Computed values

[RPBE//r2SCAN+rVV10] SnF4(001) facet, reaction SnBr* + F* + SiBr4(g) → SnBr2* + SiFBr3(g) at a top Sn atom (originally bonded to 6 F), in-plane supercell area: 1.65 nm2 (remark: not checked against measurements; a state may be metastable): reaction energy of the ligand's uptake = 0.18 eV